methylated amorphous SiO2 (a model of SiOCH), with 2.8 Si-CH3 and 1.4 OH per nm², reaction [C2H3O2]* + Ru(tmm)(CO)3 → [C2H3O2]Ru(tmm)(CO)2* + CO (Ru(tmm)(CO)3 = tricarbonyl(trimethylenemethane)ruthenium) at a full inhibitor layer of acetic acid (bound by AcOH + OH* → C2H3O2* + H2O; 0.7 per nm²), 1.45 nm² cell by HSE06-D3(BJ)//r2SCAN+rVV10 (remark: not checked against measurements; an unconfirmed saddle; one patch of a glass that a learned potential made; the slab may have a lower form) -> transition-state level, with the zero of energy at the separated reactants 1.50 eV, energy barrier with respect to the adsorbed state 2.08 eV